According to r²SCAN+U+rVV10, rhombohedral BaMoCl<sub>6</sub> in R-3 has an energy above hull (E<sub>hull</sub>) of 48 meV/atom and a ρ<sub>calc</sub> of 3.29 g/cm3. At the r²SCAN+rVV10 level, triclinic C<sub>10</sub>H<sub>12</sub>Cl<sub>2</sub>CuN<sub>4</sub>O<sub>2</sub> in P-1 shows a mean atoms-in-molecules (AIM) basin volume for Cu of 11.0 Å^3, a mean atoms-in-molecules (AIM) basin volume for C of 10.0 Å^3, a mean atoms-in-molecules (AIM) basin volume for O of 17.6 Å^3, a mean atoms-in-molecules (AIM) basin volume for N of 12.7 Å^3, a mean atoms-in-molecules (AIM) basin volume for H of 4.7 Å^3 and a mean atoms-in-molecules (AIM) basin volume for Cl of 32.1 Å^3.